DFT results

Q: What does GGA-PBEsol give for the RhSiTi(100) surface [Pnma] (6.2 Å thick layer)?
A: The electron work function is 3.08 eV.

Q: What does r2SCAN meta-GGA give for the BaIn2Ir(110) surface [Cmcm] (12.3 Å thick layer)?
A: The electron work function is 3.91 eV.

Q: What does AM05 give for the BiC2GeHf4(11-20) surface [P-6m2] (5.0 Å thick layer)?
A: The electron work function is 3.29 eV.

Task: estimate the sX-LDA result for the (100) surface of Mg2Si [P4/nmm] (8.3 Å film).
Answer: electron work function 3.83 eV

Task: estimate the HSE06 hybrid DFT result for a (100)-oriented slab of Ir2P2Y (~8 Å thick, indexed on the ordered crystal's axes, outermost Ir replaced by Co).
Answer: electron work function 4.20 eV

Task: estimate the GGA-PBEsol result for the (10-10) surface of BaCrS3 [P63/mmc] (5.7 Å film).
Answer: electron work function 4.02 eV

Task: estimate the GGA-PBEsol result for the (010) surface of YHfNi2Al4 [Amm2] (10.1 Å film).
Answer: electron work function 4.20 eV

Task: estimate the BEEF-vdW result for the Cu6La2P3(10-10) surface [P-62m] (6.2 Å thick layer).
Answer: electron work function 3.10 eV

Task: estimate the rMS-RPBEl result for the InSbSn(11-20) surface [P3m1] (6.4 Å thick layer).
Answer: electron work function 3.80 eV

Q: What does GGA-PBEsol give for the Au2GaMg(10-10) surface [P63/mmc] (3.8 Å thick layer)?
A: The electron work function is 4.29 eV.

Q: What does HISS give for a neutral Vac_La center in a sheet of LaSTe2 (32-atom host supercell) (remark: doubtful)?
A: The electron work function is 5.56 eV.

Q: What does HISS give for a (110) film of CaLaCuGa (about 10 Å thick)?
A: The electron work function is 3.01 eV.

Task: estimate the rev-vdW-DF2 result for the RhV4(001) surface [C2/m] (10.5 Å thick layer).
Answer: electron work function 4.02 eV

Q: What does HSE06 hybrid DFT give for an I_Te center in a sheet of GeTe3Ti (site fraction 1/24) (remark: doubtful: the cells may be in different spin or electronic states, so their differences needn't come from the stated change)?
A: The electron work function is 4.48 eV.

Task: estimate the HSE06 hybrid DFT result for a (101)-oriented slab of Ag4Mg5Pd (thickness ≈ 13 Å, indexed as {510} in the underlying cubic cell).
Answer: electron work function 3.70 eV

Q: What does vdW-DF-cx give for the Ba2O4V(001) surface [I4/mmm] (13.3 Å thick layer) (remark: doubtful)?
A: The electron work function is 1.73 eV.

Q: What does EV93 give for the CuLa4Mg(101) surface [P4/mmm] (10.6 Å thick layer)?
A: The electron work function is 2.49 eV.

Q: What does HISS give for the CuMgZr4(101) surface [P4/mmm] (12.1 Å thick layer)?
A: The electron work function is 3.19 eV.

Task: estimate the DFT-LDA result for the Ni4Sn6Y(100) surface [I-42m] (10.1 Å thick layer).
Answer: electron work function 4.52 eV

Q: What does r2SCAN+rVV10 give for the (100) surface of Ti2Co2Cu [P4/mbm] (10.0 Å film)?
A: The electron work function is 4.02 eV.

Task: estimate the HSE06 hybrid DFT result for the (001) surface of Nb11W [Immm] (4.9 Å film).
Answer: electron work function 3.60 eV

Task: estimate the HSEsol result for the (0001) surface of Ta2NbCo9 [R-3m] (12.3 Å film) (remark: doubtful).
Answer: electron work function 5.10 eV

Q: What does r2SCAN meta-GGA give for the BiN2Sc4Sn(11-20) surface [P-6m2] (6.6 Å thick layer)?
A: The electron work function is 3.37 eV.

Q: What does HSE06 hybrid DFT give for the C14 Mn2Nb(10-10) surface (8.2 Å thick layer)?
A: The electron work function is 4.13 eV.